DFT results

Formula, Symmetry, System, Method, Remark, E_vac − E_CBM [eV]
monoclinic dysprosium orthotantalate(010) surface, P2/c, "terminated by 2 O, with Dy beneath, from the bulk band edges", DFT-HSE06, 4f levels left out, 3.00
tetragonal Hg2Se4Sn(110) surface, I-4, "terminated by a half layer of Se, with Se and HgSn beneath, from the bulk band edges", r2SCAN+rVV10, -, 5.51
monoclinic AlCs3Ge2O7(061) surface, C2/c, "terminated by a half layer of O, with AlO (out of CsAlGe2O2), Cs, CsGe2O (out of CsAlGe2O2), a half layer of O and CsO beneath, from the bulk band edges", DFT-r2SCAN, -, 1.30
orthorhombic GaLaOSe2(100) surface, Pca2_1, "terminated by a half layer of La2Se2, with Se beneath, from the bulk band edges", DFT-HSE06, -, 2.62
beta-K2SO4-type rubidium zinc bromide(010) surface, -, "Br-terminated, with Rb2ZnBr2 beneath, from the bulk band edges", r2SCAN+rVV10, -, 2.59
Ba2SiSe4, P21/m, "(10-1) surface, ending in Ba over Se, from the bulk band edges", r2SCAN+rVV10, -, 1.59
Zn4Ta2O9, P-3c1, "(0001) surface, ending in Zn over 3 O, from the bulk band edges", DFT-r2SCAN, -, 2.63
rhombohedral HgMgTe2(11-20) surface, R3m, "HgMgTe2-terminated, with HgMgTe2 beneath, from the bulk band edges", DFT-HSE06, -, 4.58